HSE06 gives Ta₄Ti (R3̄m) (-3.6% (0001) biaxial strain, out-of-plane dimension fixed) a computed band gap of 0.00 eV.
PBEsol gives TaTi₂Ge (Fm3̄m) a computed band gap of 0.00 eV.